Formula & Space group & Method & Hole self-trapping energy [eV] & Depth of the self-trapped hole's level [eV] \\
\hline
MgWO4·H2O & C2/c & DFT-r2SCAN & 0.74 & 2.77 \\